DFT results

| compound | system | functional | remark | result |
|---|---|---|---|---|
| α-cristobalite SiO2(101) at a single-silanol coverage of 4.9 groups/nm² | etch step (*O)SiF3 + MeOH(g) → *OH + SiF3(OCH3)(g) (MeOH breaking the last Si-O back bond; once the site has reacted with 2 HF), 1.63 nm² surface cell | HSE06-D3(BJ)//r2SCAN+rVV10 with a CCSD(T) cluster correction | r2SCAN+rVV10 missed its lab check on barriers; a higher saddle may lie on the way; the saddle covers only a later part of the step | forward barrier from the adsorbed state 1.47 eV; transition state energy E_TS referenced to the free reactants 0.73 eV |
| bare Mo(110) | reaction benzotriazole → C6H5N3* (with its ring open), 1.12 nm² cell | r2SCAN+rVV10 | this method missed its lab check on barriers | activation energy E_a referenced to the adsorbed state 0.17 eV; ΔE_TS (vs. separated reactants) -3.91 eV |
| clean (110) surface of tungsten | reaction C2H3O2* + NH3 → AcOH + NH2* at a full inhibitor layer of acetic acid (bound by AcOH → C2H3O2* + ½ H2; 7.4 per nm²), 1.48 nm² supercell | optB88-vdW//r2SCAN+rVV10 | r2SCAN+rVV10 missed its lab check on layers' densities and losses | activation energy E_a referenced to the adsorbed state 1.69 eV; ΔE_TS (vs. separated reactants) 1.48 eV; adsorbed-product state energy with respect to the isolated reactants 1.18 eV; overall reaction energy, separated reactants to separated products 1.82 eV; reaction energy from the separated reactants to the separated products, with the surface annealed 1.11 eV; E_des of the gaseous product 0.64 eV |
| Si(110):H (1 H per top Si) | etch step (*Si)(*SiH)2SiH + H2O(g) → (*Si)(*SiH)2Si(OH) + H2(g) (H2O replacing H), 1.25 nm² surface cell | rev-vdW-DF2//r2SCAN+rVV10 | r2SCAN+rVV10 missed its lab check on barriers | forward barrier from the adsorbed state 1.45 eV; transition state energy E_TS referenced to the free reactants 1.32 eV; reverse activation energy relative to the adsorbed products 1.99 eV; maximum energy increase from any state to any later state along the reaction path, counting desorption 1.45 eV |
| amorphous Si3N4 with 4.3 NH2 and 4.3 NH per nm² | reaction N-H* + WOCl4 → N-WCl4(OH)*, 1.16 nm² cell | rev-vdW-DF2//r2SCAN+rVV10 | r2SCAN+rVV10 missed its lab check on barriers; includes a surface proton's move; its edge-sharing tetrahedra may be unusually reactive; one patch of a glass that a learned potential made; other bonds change too; the slab has a lower form | activation energy E_a referenced to the adsorbed state 1.30 eV |
| (0001) surface of fluorinated α-Al2O3, 10.2 F atoms/nm² | ligand transfer F* + AlCl(CH3)2 → Cl* + AlF(CH3)2, which hands Cl to a top Al atom (originally bonded to 2 O and 2 F), 1.37 nm² surface cell | HSE06-D3(BJ)//r2SCAN+rVV10 | r2SCAN+rVV10 missed its lab check on barriers; a higher saddle may lie on the way; a lower path may exist; the starting site has a lower form | activation energy E_a, referenced to the adsorbed state 0.15 eV; apparent activation barrier relative to the separated reactants -1.63 eV; reverse activation energy from the adsorbed products 0.37 eV; highest overall barrier between any state and a later state, with the desorption step counted 1.94 eV |
| Ge(110) surface with its remaining dangling bonds terminated by H | reaction Br* + H* → HBr(g) (recombinative desorption) at two bonded surface atoms (Ge-Br and Ge-H), 1.36 nm² surface cell | rev-vdW-DF2//r2SCAN+rVV10 | r2SCAN+rVV10 missed its lab check on barriers | activation energy 1.68 eV; reverse activation energy from the adsorbed products 0.07 eV; energetic span δE, max(E_j − E_i) with state j after state i, desorption included 1.87 eV |
| H-covered GaN(0001), with one In atom in the nearest like top site that isn't bonded to the site | reaction H* + H* → H2(g) (recombinative desorption) at two neighbouring top atoms (Ga-H and Ga-H), H on three top atoms in four, 1.05 nm² cell | HSE06-D3(BJ)//r2SCAN+rVV10 | r2SCAN+rVV10 missed its lab check on barriers | activation energy 2.67 eV |
| adsorbate-free m-HfO2(001) | etch step CHF3(g) → CHF2 (on 1 Hf and 1 O) + F (on 2 Hf) (CHF3 breaking its C-F bond), 1.06 nm² surface cell | RPBE//r2SCAN+rVV10 | not checked against measurements; the surface is metastable, as it has a lower form | activation energy E_a, referenced to the adsorbed state 0.79 eV; apparent activation barrier relative to the separated reactants 0.93 eV; activation energy of the reverse reaction 2.77 eV; maximum energy climb along the reaction path, from any state to a later one 0.93 eV |
| TiN(111) capped by 1 ML O in the next-layer N positions, with one in three O bearing H | reaction O-H* + Ta(NMe2)5 → O-Ta(NMe2)4* + HNMe2 (Ta(NMe2)5 = pentakis(dimethylamido)tantalum), 0.93 nm² supercell | optB88-vdW//r2SCAN+rVV10 | r2SCAN+rVV10 missed its lab check on barriers; from a constrained structure, not a true saddle | activation energy E_a referenced to the adsorbed state 1.46 eV; ΔE_TS (vs. separated reactants) 0.13 eV |
| clean (111) surface of platinum | reaction SiMe2(NMe2)2 → C6H17N2Si* + H* (by C-H scission; SiMe2(NMe2)2 = bis(dimethylamino)dimethylsilane), 1.07 nm² supercell | RPBE//r2SCAN+rVV10 | r2SCAN+rVV10 missed its lab check on barriers; its electronic state is in doubt | activation energy E_a referenced to the adsorbed state 0.86 eV; ΔE_TS (vs. separated reactants) 1.76 eV |
| clean (110)-oriented NiAl surface | reaction Hf(NMe2)4 → Hf(NMe2)3* + NMe2* (Hf(NMe2)4 = tetrakis(dimethylamido)hafnium), 0.92 nm² supercell | rev-vdW-DF2//r2SCAN+rVV10 | r2SCAN+rVV10 missed its lab check on barriers; crowded by its periodic images; the saddle may be that of another motion | activation energy E_a referenced to the adsorbed state 0.72 eV; ΔE_TS (vs. separated reactants) -1.41 eV |
| Cu2O(100) with bridging OH at an areal density of 5.6/nm², standing in for copper's native oxide | reaction WF6 → WF5* + F* (with one of the surface's OH pulled off it and onto the W in the product's settled form, so that the unit has no bond to the surface), 1.43 nm² supercell | HSE06-D3(BJ)//r2SCAN+rVV10 | r2SCAN+rVV10 missed its lab check on barriers; a lower path may exist | activation energy E_a referenced to the adsorbed state 1.12 eV; ΔE_TS (vs. separated reactants) 0.44 eV |
| otherwise adsorbate-free Si(001)-(2×1) slab containing rebonded SB steps | reaction CH3* + H* → CH4(g) (recombinative desorption) at two neighbouring rebonded atoms at a step's foot (Si-CH3 and Ge-H), 4.73 nm² surface cell | RPBE//r2SCAN+rVV10 | r2SCAN+rVV10 missed its lab check on barriers; its electronic state is in doubt; the steps were kept buckled, though a level form with spins is lower in some methods | activation energy 2.53 eV |
| bare Cu(111) | reaction CF3C2H4SH → C3H4F3S* + H* (by S-H scission), 0.88 nm² cell | rev-vdW-DF2//r2SCAN+rVV10 | r2SCAN+rVV10 missed its lab check on barriers | activation energy E_a referenced to the adsorbed state 0.44 eV; ΔE_TS (vs. separated reactants) -0.30 eV |